First-principles data

We ran r2SCAN+rVV10 on Co(0001) on HfO2(110) (polar orthorhombic hafnia structure) and found that its interfacial distance is 1.91 Å.
We ran r2SCAN+rVV10 on a Sn(100) coating on ZrO₂(100) (polar orthorhombic hafnia type) and found that its interfacial distance is 2.19 Å.